Compound; Space group; Theory; Re ε_r at 633 nm wavelength; Absorptive part ε_2 of the complex permittivity for 633 nm light
Y4PtGe8; Pmm2; DFT-r2SCAN; 2.4; 19